DFT results

[DFT-r2SCAN] ZrTi3H4 (Fm-3m): E_form = -0.37 eV/atom
[DFT-r2SCAN] YHfF7 (P21): E_form = -4.25 eV/atom